short-circuited TiN(111)/Al₀.₆₇Sc₀.₃₃N(0001)/TiN(111) capacitor with a wurtzite film and N-terminated electrodes, thickness = 8 cation planes, lower-concentration cation in ordered zigzag chains, misfit strain applied to the rock-salt TiN electrodes, abrupt interfaces and a single domain assumed by r²SCAN+rVV10 (remark: not checked against measurements; the electrode is strained by up to 5.6%) -> out-of-plane electric field in the film (negative if it opposes the polarization) 0.1 MV/cm